We ran DFT (r2SCAN) on orthorhombic BF4In in Pnma (remark: without LO-TO splitting) and found that its maximum zone-center phonon frequency (no LO-TO splitting) is 1136 1/cm.
We ran DFT (r2SCAN) on cubic Mn4N12P6S in I-43m and found that its shortest P–N bond length is 1.63 Å, its shortest Mn–N bond length is 2.11 Å and its shortest Mn–S bond length is 2.40 Å.